1. WNbS₂Se₂ in Pm, monoclinic: DFT (LDA) (remark: doubtful: it includes the strain energy of another functional's geometry) formation energy -0.9 eV/atom
2. chalcopyrite magnesium silicon phosphide in I4̄2d, tetragonal: DFT (LDA) (remark: doubtful: it includes the strain energy of another functional's geometry) formation energy -0.4 eV/atom
3. PtTe in R3̄m, rhombohedral, two-dimensional crystal, number of layers: 1: r²SCAN+D3(BJ) formation energy -0.2 eV/atom
4. CoAuSb4 in P2/m: DFT-PBEsol formation energy -0.2 eV/atom
5. chromium silicon telluride in R3̄, rhombohedral: r²SCAN+rVV10 formation energy -0.3 eV/atom
6. NaCrSe2 in R-3m: SevenNet-l3i5 (machine-learned potential) formation energy -0.8 eV/atom
7. palladium(II) selenide in P4₂/m, tetragonal: DFT-PBEsol formation energy -0.3 eV/atom
8. PbCaTe₂ in R3̄m, rhombohedral: TPSS (remark: doubtful: it includes the strain energy of another functional's geometry) formation energy -1.0 eV/atom